Cs2Mo3As3 (cesium molybdenum arsenide) (P-6m2), Pb(As) defect (site 2 of 2), 1 in every 12 substituted; r2SCAN+rVV10+SOC; near-Fermi-level density of states (DOS, window half-width ≈ 0.4 eV) 0.492 states/eV per atom
LaRh2ZnSi (lanthanum rhodium zinc silicide) (P4/nmm), neutral H(i) defect, 30-atom host supercell; r2SCAN-L; near-Fermi-level density of states (DOS, window half-width ≈ 0.4 eV) 0.440 states/eV per atom
AmOCl(100) surface (P4/nmm), 7.9 Å thick film; HSE06 (remark: doubtful); calculated band-gap energy 2.5 eV
InAl4As3Sb2(100) surface (C2), 18.8 Å thick film; PET-OMat-S (machine-learned potential); E_surf 1.0 J/m2